DFT results

formula  case  method  remark  initial-state part of the Ni 2p3/2 shift (relative to Ni bonded to 4 O in gaseous Ni(acac)2) [eV]
α-cristobalite SiO2(101) with 4.9 single silanols per nm²  Ni atom (in H3N2Ni; bonded to 2 N, and to 2 O of the surface) of the adsorbed product of the step O-Ni(acac)* + N2H4 → O-Ni(NHNH2)* + Hacac (earlier: Ni(acac)2 binds at O-H and loses acac as Hacac), coverage 0.61 per nm²  r2SCAN ΔSCF on r2SCAN+rVV10 geometries  not checked against measurements; the product may have lower forms; less sure for a transition metal in a compound  0.10